Simulation summary

CuZn2InSe4 (I-42m) by derived from AMSET without the carriers' screening of phonons (r2SCAN's bands fitted to HSE06's, with spin-orbit coupling), and from the phonons' Boltzmann equation (r2SCAN) -> maximum n-type thermoelectric figure of merit at 600 K (κL scaled from 300 K) 0.086
lithium tungstate (Li2WO4) (Fd-3m), temperature: 300 by derived from AMSET without the carriers' screening of phonons (r2SCAN's bands fitted to HSE06's, with spin-orbit coupling), and from the phonons' Boltzmann equation (r2SCAN+U) -> maximum n-type thermoelectric figure of merit at 600 K (κL scaled from 300 K) 0.1024
Ag2Ga2TeS3 (C2) by derived from AMSET without the carriers' screening of phonons (r2SCAN's bands fitted to HSE06's, with spin-orbit coupling), and from the phonons' Boltzmann equation (r2SCAN) -> maximum n-type thermoelectric figure of merit at 600 K (κL scaled from 300 K) 0.58
zincblende gallium phosphide by derived from AMSET without the carriers' screening of phonons (r2SCAN's bands fitted to HSE06's, with spin-orbit coupling), and from the phonons' Boltzmann equation (r2SCAN+rVV10) -> maximum n-type thermoelectric figure of merit at 600 K (κL scaled from 300 K) 0.061